Calculated properties

- a-Ga-Zn-O (cation ratio Ga:Zn = 5:1), Ga atom (bonded to 4 O; 3.87 Å from the defect) at an O vacancy (charge +2; the missing O was bonded to 3 Ga; nearest metals Ga at 2.2 Å, Ga at 2.4 Å, Ga at 2.5 Å, Ga at 2.5 Å and Ga at 2.8 Å): r2SCAN (remark: such values missed their lab check; a learned potential made the glass; includes a lasting rearrangement of the glass) ⁷¹Ga quadrupole coupling C_Q (eQV_zz/h) 19.4 MHz, EFG asymmetry parameter η 0.89
- a-Ga-Zn-O (cation ratio Ga:Zn = 2:1), Ga atom (bonded to 4 O; 3.31 Å from the defect) at interstitial H (charge -1; as H on metal; nearest metals Ga at 1.6 Å, Zn at 1.9 Å, Ga at 3.0 Å, Ga at 3.3 Å and Ga at 3.6 Å): LAK on r²SCAN geometries (remark: such values missed their lab check; a learned potential made the glass; usually not the lowest form at this charge; includes a lasting rearrangement of the glass) ⁷¹Ga quadrupole coupling C_Q (eQV_zz/h) 20.1 MHz
- amorphous In-Ga oxide (In:Ga = 1:5), Ga atom (bonded to 5 O; 2.61 Å from the defect) at interstitial H (charge -1; as a hydroxyl; nearest metals Ga at 2.6 Å, Ga at 2.7 Å, Ga at 2.8 Å, Ga at 2.9 Å and Ga at 3.0 Å): r2SCAN (remark: such values missed their lab check; a learned potential made the glass; metals trap two of the electrons, and in HSE06 such forms are almost never as stable as charge +1; includes a lasting rearrangement of the glass) ⁷¹Ga quadrupole coupling C_Q (eQV_zz/h) 12.3 MHz, EFG asymmetry parameter η 0.51
- Ga2O3 with an amorphous structure, Ga atom (bonded to 4 O at 1.83 to 1.90 Å), sample 5, generated by quenching, no defect introduced: HSE06 on r²SCAN geometries (remark: such values missed their lab check; a learned potential made the glass) ⁷¹Ga quadrupole coupling C_Q (eQV_zz/h) 8.6 MHz
- a-Ga-Zn-O (cation ratio Ga:Zn = 1:1), Ga atom (bonded to 4 O; 3.95 Å from the defect) at interstitial H (charge -1; as H on metal; nearest metals Zn at 1.7 Å, Zn at 1.7 Å, Ga at 2.6 Å, Ga at 3.0 Å and Zn at 3.4 Å): HSE06 on r²SCAN geometries (remark: such values missed their lab check; a learned potential made the glass; the structure isn't a minimum in HSE06; usually not the lowest form at this charge) ⁷¹Ga quadrupole coupling C_Q (eQV_zz/h) 16.7 MHz